DFT results

the reaction Ru(cymene)* → Ru(cyclo[C(CH(CH2)(CH3))CHCHC(CH3)CHCH])* + H* on Ru(10-15), cymene: p-cymene
functional: harmonic transition-state theory on RPBE//rev-vdW-DF2
log10 of the forward rate constant in s⁻¹ (200 °C): 11.0
log10 of the forward rate constant in s⁻¹ (300 °C): 11.3
log10 of the forward rate constant in s⁻¹ (400 °C): 11.6
log10 of the backward rate constant in s⁻¹ (300 °C, per site at unit coverages): 7.2

amorphous Si₃N₄ slab terminated by NH₂ (4.3 nm⁻²) and NH (4.3 nm⁻²), surface Si atom (bonded to 3 N, and to F of the adsorbate; 1.9 Å below the adsorbate-free surface's top heavy atom) beside reacted XeF2 (split into Xe (with no bond to the surface) and 2 × F (on Si)), θ = 0.86 nm⁻²
functional: r²SCAN on r²SCAN+rVV10 geometries
remark: one small patch, and a learned potential made the glass; the surface is metastable, as it has a lower form; other products may be lower
Bader charge of Si (ground state): 3.11 e
Bader charge of Si (with the core hole, counting its charge): 3.08 e

oxygen vacancy (V_O) in low-density amorphous InGaZnO₄ (ρ = 5.53 g/cm³), simulation cell of 168 atoms, sample ID 7
functional: DD-PBE0 + transition-state theory with r²SCAN prefactors
remark: a learned potential made the glass; not checked against measurements
log10 of the defect's diffusivity in cm²/s (at 100 °C, Fermi level at the conduction band minimum, with trapping at charge 0): -35.0
log10 of the defect's diffusivity in cm²/s (at 200 °C, Fermi level at the conduction band minimum, with trapping at charge 0): -27.6
log10 of the defect's diffusivity in cm²/s (at 300 °C, Fermi level at the conduction band minimum, with trapping at charge 0): -22.8
log10 of the defect's diffusivity in cm²/s (at 400 °C, Fermi level at the conduction band minimum, with trapping at charge 0): -19.3

an O vacancy with added 2 F near the interface of amorphous SiO2 on amorphous InGaZnO4, 0.3 Å into the amorphous SiO2 from interface 1
functional: r²SCAN
remark: one site in one model; shallow levels aren't counted
stable charge with the Fermi level at the VBM of amorphous InGaZnO4: 1 e
stable charge with the Fermi level at the CBM of amorphous InGaZnO4: 0.00 e

w-aluminum nitride, complex formed by a N vacancy and N-site S (V(N)–S(N)), at the energy minimum of the migration path
functional: GGA-PBEsol
remark: the pair may not be bound; a rival form or path lies close; not checked against measurements
lowest principal value of the elastic dipole (positive if it expands the crystal) (charge +2, Fermi level at the valence band top): 8.5 eV
middle principal value of the elastic dipole (positive if it expands the crystal) (charge +2, Fermi level at the valence band top): 9.0 eV
highest principal value of the elastic dipole (positive if it expands the crystal) (charge +2, Fermi level at the valence band top): 23.8 eV

freestanding (001)-oriented film of θ-phase Al₂O₃ (C2/m, 6 cation layers thick), indexing cell: 11.8 × 2.9 × 5.6 Å, in-plane lattice: relaxed, reference area: as cut, surfaces: bare
functional: r²SCAN+rVV10
remark: not checked against measurements; the film left that phase as it relaxed, and what it became depends on the search
excess energy per surface area (mean of both faces, relative to the crystal): 2.143 J/m²
energy relative to the bulk α (corundum, R-3c) phase: 457.9 meV per cation
magnitude of the difference between its faces' vacuum levels: 0.01 eV

tetragonal niobium arsenide (space group I4₁md), free-standing (001) nanofilm (thickness 1.18 nm), asymmetric slab of 8 atomic layers, Nb-terminated top surface with an ordered Cl adlayer at 8.3 atoms/nm², T = 300 K, transport along the lower-conductance in-plane <100> direction, projected onto atomic spheres
functional: r²SCAN
share of the ballistic conductance (layer 6 from the top, As): 2.9 %
share of the ballistic conductance (layer 7 from the top, Nb): 18.0 %
share of the ballistic conductance (layer 8 from the top, As): 16.7 %

a-SiO₂ slab with 4.1 surface OH per nm², reaction C2F3O2* + H* → CF3COOH at a full inhibitor layer of CF3COOH (bound by CF3COOH + OH* → C2O2F3* + H2O; 3.4 per nm²), cell footprint 1.45 nm²
functional: transition-state theory on ωB97M-V//r²SCAN+rVV10
remark: r2SCAN+rVV10 missed its lab check on layers' densities and losses; a lower path may exist; one patch of a glass that a learned potential made; the adsorbed product is no minimum; the loss may only thin the layer; the products lie above the transition state; the slab has a lower form
log10 of the net rate per site in s⁻¹, ignoring competing reactions (150 °C): 2.0
log10 of the net rate per site in s⁻¹, ignoring competing reactions (250 °C): 5.0
log10 of the net rate per site in s⁻¹, ignoring competing reactions (350 °C): 6.7
log10 of the net rate per site in s⁻¹, ignoring competing reactions (450 °C): 7.6

bare Cu(111) versus amorphous SiO2 with 4.1 OH per nm², initial uptake of HfCl4 after the inhibitor benzotriazole (100 Pa; a full layer wherever it stays), precursor at 10 Pa
functional: transition-state theory on rev-vdW-DF2//r²SCAN+rVV10 (no better than guessing on published processes)
remark: this method missed its lab check on sticking probabilities; first steps on ideal surfaces, not a film's selectivity; one patch of a glass that a learned potential made; the limits are for a further step that takes 1 s or no time; the slab has a lower form; this approach missed its lab check on selectivity; uptake on Cu(111) is rough; uptake on SiO2 may be too low
lower limit of log10 of the uptake rate on Cu(111) over that on SiO2 (150 °C): -41.6
lower limit of log10 of the uptake rate on Cu(111) over that on SiO2 (250 °C): -35.9
lower limit of log10 of the uptake rate on Cu(111) over that on SiO2 (350 °C): -32.1
upper limit of log10 of the uptake rate on Cu(111) over that on SiO2 (150 °C): -29.2
upper limit of log10 of the uptake rate on Cu(111) over that on SiO2 (250 °C): -23.6
upper limit of log10 of the uptake rate on Cu(111) over that on SiO2 (350 °C): -19.8

gaseous GeCl2(PH3), name: dichloro(phosphine)germanium
functional: ωB97M-V//ωB97X-D3(BJ)
Ge 4p share of the extra electron's orbital in the fragmented anion: 80 %
Cl 3p share of the extra electron's orbital in the fragmented anion: 11 %
root-mean-square radius of the extra electron's orbital in the fragmented anion: 2.0 Å

substitutional O₂ on the S site in freestanding single-layer 1T-ZrS₂
functional: dielectric-dependent range-separated hybrid r²SCAN
remark: the defect holds the carrier little better than the perfect sheet does; the same atoms are lower as another defect; one charge is never the lowest in HSE06 (negative U); such values missed their lab check
transition level above valence band (+1/0): 0.18 eV
transition level below conduction band (+1/0): 2.68 eV
transition level relative to the vacuum level (+1/0): -7.33 eV

rutile TiO2 with 2 Ga for Ti and 1 W for Ti in 8 formula units, lowest arrangement found, stress-free, space group C2/m, the ideal rutile cell's axes a ≤ b
functional: LDA
remark: not checked against measurements; its symmetry isn't settled
lattice constant a: 4.561 Å
lattice constant b: 4.561 Å
lattice constant c: 2.931 Å
volume per formula unit: 30.49 Å³
largest deviation of a cell angle from 90°: 0.9 degrees